Simulation summary

one-shot HSE06 on r2SCAN+rVV10 orbitals and geometries run on freestanding (110)-oriented monoclinic HfO₂ (P21/c) thin film with a thickness of 8 cation layers, exchange of one O for 2 F on both faces, 1 per face per 38 Å² cell (remark: not checked against measurements) finished: surface energy (mean of both faces, relative to the crystal and free HF and H2O at 0 K) = 0.3 J m-2, formation energy relative to bulk monoclinic P21/c and gas-phase HF and H₂O at 0 K = 100.9 meV per cation, surface reaction energy for HF on the bare film, per O swapped for 2 F with H₂O eliminated (negative if downhill) = -2.776 eV, ionization energy shift with respect to the bare film (referenced to the bulk band edge, average of both faces) = 2.28 eV
ωB97M-V/C-PCM//B3LYP-D4 run on Si–Si oxidation by HO₂⁻(aq) in silicon modeled as the SiH(SiH₃)F-SiH₃ cluster, stepwise oxidative pathway, 1 M etchant, 3 added explicit waters (remark: this method missed its lab check) finished: G_rel of the reactant complex (RC) at 25 °C, with the infinitely separated reactants set to zero = 11.7 kJ mol⁻¹, free energy of intermediate 1 (adduct) at 25 °C with respect to the separated reactants = 6.7 kJ mol⁻¹, Gibbs energy of the second transition state relative to the separated reactants (Si-O forms and Si-O breaks, 25 °C) = 10.2 kJ/mol, Gibbs energy of the second intermediate relative to the separated reactants (with the bond whole, 25 °C) = -6.2 kJ/mol, Gibbs energy of the third transition state relative to the separated reactants (Si-O forms and Si-O breaks, 25 °C) = 13.1 kJ/mol, Gibbs free energy of the third intermediate (adduct) relative to the separated reactants at 25 °C = -40.6 kJ mol⁻¹